Task: estimate the DFT (r2SCAN) result for a Zn atom (bonded to 5 O at 1.88 to 2.24 Å) in amorphous InGaZnO4 (cooled at 270 K/ps) (defect-free, quenched sample 1) (remark: such values missed their lab check; a learned potential made the glass).
Answer: quadrupole coupling C_Q of ⁶⁷Zn -23.3 MHz and field-gradient asymmetry η 0.55